CaMgSn₂Sr₂ in Pmc2₁ was studied in DFT-HSE06, where its calculated direct gap E_g^dir equals 0.43 eV, its mass density equals 4.07 g/cm^3 and its energy relative to competing phases equals 8 meV per atom.
Na₂PbTl₂ in P4₁2₁2 was studied in DFT-r2SCAN, where its V/N equals 29.9 A^3/atom.
Within DFT-PBE, Al₂LiSc in Fm-3m is found to have a mass density of 2.46 g/cm^3, an energy relative to competing phases of 101 meV per atom, an atomisation energy per atom of 3.41 eV per atom and a density of states at the Fermi level of 0.31 per eV per atom.
MnNPTh in P4/nmm was studied in r2SCAN+rVV10, where its maximum magnetic moment on an individual atom equals 3.67 μ_B, its J_s equals 0.00 T and its ferromagnetic stabilization energy relative to the lowest competing magnetic order equals -502 meV per magnetic atom.
Experiment gives NbBr5 (phase not stated) a formation enthalpy of -556.2 kJ/mol (298 K). NbBr5 in P-1 was studied in r2SCAN+D4, where its formation energy from the elements equals -1.02 eV per atom.
CsLa3O5 in R3m was studied in r2SCAN+rVV10, where its mass density equals 6.22 g/cm^3, its energy relative to competing phases equals 47 meV per atom and its atomisation energy per atom equals 6.38 eV per atom.
Fe3IrSb8 in P2/m was studied in DFT-r2SCAN (remark: the magnetic order is undecided), where its net magnetization equals 0.21 μB/atom.
When CrI2 (phase not stated) is measured, the formation enthalpy is -156 kJ/mol (298 K). Within r2SCAN+rVV10, CrI₂ in P6₃/mcm is found to have a formation energy from the elements of -0.38 eV per atom.
Within a learned potential, which relaxed it where DFT didn't, FeLaMoO₆ in P2₁/m is found to have a volume after relaxation with a machine-learning potential only of 12.86 A^3/atom, a formation energy E_f from a purely MLIP-based relaxation of -2.498 eV per atom and an energy above the convex hull after relaxation with a machine-learned potential alone of 55 meV per atom.
NSr₂ in R-3m was studied in r2SCAN+rVV10, where its V/N equals 29.3 A^3/atom.
Within DFT-HSE06, BaSb₂Zn₂ in Pnma is found to have a calculated VBM–CBM gap of 0.23 eV.
GdTe2O5Cl in I4/mmm was studied in r2SCAN+rVV10, where its V/N equals 14.2 A^3/atom.